Calculated properties

When MoO surface species on an MoSi2(112) slab (tetragonal, Si-terminated) is calculated with rev-vdW-DF2, the closest Mo(ads)–Si(surf) contact is 2.50 angstrom, the d_min(Mo_ads-Mo_surf) is 3.09 angstrom, the closest O(ads)–Si(surf) contact is 1.69 angstrom and the length of the Mo–O bond in the adsorbed state is 1.97 angstrom.
We ran rev-vdW-DF2 on MoOI3 on the (110) surface of molybdenum precovered with 14.3 silicon atoms per nm² (1.12 nm² cell) and found that its closest Mo(ads)–Si(surf) contact is 2.42 angstrom, its closest I(ads)–Si(surf) contact is 2.95 angstrom, its closest O(ads)–Si(surf) contact is 1.69 angstrom, its longest molybdenum-iodine bond length in the adsorbate is 2.89 angstrom and its length of the Mo–O bond in the adsorbed state is 2.48 angstrom.
We ran rev-vdW-DF2 on Mo(OH)Cl4 adsorbed on Si-terminated Mo3Si(110) and found that its closest Mo(ads)–Si(surf) contact is 2.72 angstrom, its d_min(Mo_ads-Mo_surf) is 2.75 angstrom, its closest Cl(ads)–Mo(surf) contact is 2.55 angstrom, its closest Cl(ads)–Si(surf) contact is 2.28 angstrom, its closest O(ads)–Si(surf) contact is 1.76 angstrom and its longest molybdenum-chlorine bond length in the adsorbate is 2.50 angstrom.